## cristobalite-like boron orthophosphate, tin substituting for phosphorus, sublattice concentration 1/5
LDA results
remark: doubtful: it includes the strain energy of another functional's geometry
substitution energy: 6.15 eV

## La2Sb in I4/mmm, As substituting for Sb, 1 in 10
PET-OMAD-S (machine-learned potential) results
substitution energy: -0.35 eV

## 2H-SnS2 in P-3m1, Hf substituting for Sn, under -2.4% of biaxial strain in the (0001) plane, 1 in 9
vdW-DF-C09 results
remark: doubtful: it includes the strain energy of another functional's geometry
substitution energy: -3.15 eV

## cubic Laves phase Ir2Y, hafnium substituting for yttrium, sublattice concentration 1/8
PBEsol results
substitution energy: 0.53 eV

## pyrite-type zinc diselenide, iodine substituting for selenium, sublattice concentration 1/16
PW91 results
remark: doubtful: it includes the strain energy of another functional's geometry
substitution energy: 0.61 eV

## Ge2Si5 in Imm2, C substituting for Ge (site 4 of 4), 1 in 8
MACE-MPA-0 (machine-learned potential) results
substitution energy: 1.51 eV

## BrPbS2Sb in C2/m, chlorine substituting for sulfur (4-fold site), sublattice concentration 1/12
r²SCAN+rVV10 results
substitution energy: -0.22 eV

## fluorite-type cobalt disilicide in Fm-3m, antimony substituting for silicon, sublattice concentration 1/16
optB88-vdW results
remark: doubtful: it includes the strain energy of another functional's geometry
substitution energy: 1.65 eV

## BeZnSe2 in I-42d, Al substituting for Zn, 1 in 8
PBE results
substitution energy: 1.47 eV

## CoF2 in P42/mnm, Cu substituting for Co, under -1.6% of biaxial strain in the (001) plane, 1 in 8
r2SCAN results
remark: doubtful: it includes the strain energy of another functional's geometry
substitution energy: 1.31 eV

## SiSe2 (silicon(IV) selenide) in C2/c, chlorine substituting for selenium, sublattice concentration 1/24
PBE+D3(BJ) results
substitution energy: 0.79 eV

## Al2AsGa2Sb3 in R3m, silicon substituting for aluminum (site 1 of 2), sublattice concentration 1/8
SevenNet-0 (machine-learned potential) results
substitution energy: 0.82 eV

## Co3RhAl4 in Im-3m, Fe substituting for Al, 1 in 16
PBE results
remark: doubtful
substitution energy: 1.54 eV

## Al4As2PSb in Pmm2, selenium substituting for phosphorus, sublattice concentration 1/4
PBE results
remark: doubtful: it includes the strain energy of another functional's geometry
substitution energy: 0.78 eV

## Mg4SeTe3 in P-4m2, phosphorus substituting for selenium, sublattice concentration 1/4
PET-OMat-S (machine-learned potential) results
substitution energy: 2.00 eV

## ZrAl3 (zirconium trialuminide) in C2/m, gallium substituting for aluminum (site 3 of 3), sublattice concentration 1/24
r2SCAN results
substitution energy: -0.05 eV